TiN(001)/m-HfO2(010)/TiN(001) (+7.5 O/nm²), mean line of the regular Ti atoms inside the electrode in a stack / LAK ΔSCF on r²SCAN geometries (remark: one small model of the interface) / Ti 2p3/2 BE (vs. EF, calibrated to one measured line) 455.02 eV
bare TiSi2 (001) substrate (C54 phase), surface Ti atom (bonded to 7 Si, and to O of the adsorbate; 0.1 Å above the adsorbate-free surface's top heavy atom; one of 2 alike) beside intact adsorbed RuO4, coverage 0.64 per nm² / r²SCAN ΔSCF on r²SCAN+rVV10 geometries (remark: its lab check passed, but had no case like this; the thin slab distorts; the surface is metastable, as it has a lower form; partly dissociated, with a bond stretched by over 18%; its calibration, in a metal, may not carry over; at best metastable, as a reacted form is lower; a bond of the surface opens) / Ti 2p3/2 BE (vs. EF, one-point calibration to experiment) 454.16 eV
pristine TiN(100), surface Ti atom (bonded to H and 5 N; 0.1 Å below the adsorbate-free surface's top heavy atom; one of 2 alike) beside intact adsorbed SiH4, coverage 0.86 per nm² / r²SCAN ΔSCF on r²SCAN+rVV10 geometries (remark: its lab check passed, but had no case like this; its calibration, in a metal, may not carry over) / Ti 2p3/2 BE (vs. EF, one-point calibration to experiment) 454.83 eV
TiO2(110) (rutile, clean surface), surface Ti atom (bonded to 5 O, and to N of the adsorbate; 0.9 Å below the adsorbate-free surface's top heavy atom) beside the adsorbed product of the step SiMe3(NMe2) → SiMe3* + NMe2*, coverage 0.87 per nm² / r²SCAN ΔSCF on r²SCAN+rVV10 geometries (remark: its lab check passed, but had no case like this; its calibration, in a metal, may not carry over; the product may have lower forms; less sure for a transition metal in a compound) / Ti 2p3/2 binding energy (referenced to the vacuum level of the adsorbate-free surface, calibrated to one measured line) 463.18 eV